Simulation summary

When TiCoSi [P-62m, No. 189] (+0.5% biaxial strain in the (0001) plane) is calculated with PBE, the relative change in the (0001) interplanar spacing is -0.474 %.